First-principles data

Formula	Space group	System	Functional	κ$_L$,a [W/m·K]	Lattice thermal conductivity along the b axis [W/m·K]	Phonon thermal conductivity parallel to c [W/m·K]
Eu4OCl6	P63mc	at 300 K	r²SCAN+rVV10	0.89	0.89	0.91